OH-terminated α-cristobalite SiO2(101) with 4.9 single Si-OH groups per nm², band of the O-H stretch of hydrogen-bonded OH bonded to Si (one mode per cell) at the reacting site after the step O-Hf(C5H5)(NMe2)(OH)* + H2O → O-Hf(C5H5)(OH)2* + HNMe2 (earlier: HfCp(NMe2)3 binds at O-H and loses NMe2 as HNMe2, then H2O replaces the grafted group's NMe2 with OH, releasing HNMe2), 1.6 nm² cell by r²SCAN+rVV10 (remark: not checked against measurements; the product may have lower forms) → infrared intensity (per cell, field normal to the surface) 180 km/mol
amorphous GaZnO_x (Ga/Zn = 1/2), O atom (bonded to 1 Ga and 2 Zn; 2.79 Å from the defect) at an O vacancy holding one H (charge +1; as H on metal; the missing O was bonded to 1 Ga and 2 Zn; nearest metals Ga at 1.8 Å, Zn at 1.9 Å, Zn at 2.6 Å, Zn at 3.4 Å and Ga at 3.4 Å) by r2SCAN meta-GGA (remark: not checked against measurements; a learned potential made the glass; without the cell's charged background, about 0.2 eV higher per unit of positive charge; with the core hole its sign may differ) → initial-state O 1s binding-energy shift (relative to its element's mean in the defect-free film) -0.40 eV, initial-state O 1s binding-energy shift (relative to the same atom without the defect) 0.12 eV
cluster of 3 tantalum atoms on hydroxylated monoclinic HfO2(-111) with 2.3 terminal OH per nm² and 2.3 bridging OH per nm², lowest form found, including any reaction with the surface by r²SCAN+rVV10 (remark: this method missed its lab check; may include a change of the surface itself; it reacts with the surface, and a lower structure may well be missing) → binding energy per atom against isolated adatoms (positive if bound) 2.14 eV
(100) surface of Si0.5Ge0.5 in the 2×1 reconstruction with one H at each end of every dimer, etch step (*Ge)(*Si)(*SiH)GeH + HF(g) → (*Si)(*SiH)GeHF + *GeH (HF breaking the Ge-Ge back bond), at the Ge that starts bonded to H at 1.54, Si at 2.40, Si at 2.46 and Ge at 2.44 Å, whose 2.44 Å bond breaks, 1.22 nm² cell by transition-state theory on r²SCAN+rVV10 (remark: this method missed its lab check on barriers; one random arrangement of the alloy) → log10 of the rate of crossing the barrier in s⁻¹ (from the gas at 1 Torr, per free site, 25 °C) -21.4, log10 of the rate of crossing the barrier in s⁻¹ (from the gas at 1 Torr, per free site, 250 °C) -10.9, log10 of the rate of crossing the barrier in s⁻¹ (from the gas at 1 Torr, per free site, 600 °C) -5.2, log10 of the rate constant of crossing the barrier in s⁻¹ (from the adsorbed state, 25 °C) -16.0, log10 of the rate constant of crossing the barrier in s⁻¹ (from the adsorbed state, 250 °C) -4.0